DFT results

thiospinel CuV2S4, (110)-plane biaxial strain: -1% / r²SCAN / net magnetization: 0.43 μ_B/atom
orthorhombic LiLuCr2O6 (space group Pmn21, orthorhombic) / r²SCAN / net magnetization: 0.40 μ_B/atom
TiVMn2B2 (space group Fmm2), +1.5% shear strain between [010] and [100] / r²SCAN / net magnetization: 0.48 μ_B/atom
orthorhombic Bi2Fe2Ga2O9 (space group Pbam, orthorhombic) / r²SCAN / net magnetization: 0.00 μ_B/atom